{"formula": "AuCuGa₂Te₃Se", "sg": "No. 8", "xc": "r²SCAN+SOC", "mixing energy relative to AuCuGa₂Te₄ and AuCuGa₂Se₄ in the I-42m structure [meV atom⁻¹]": 10.26}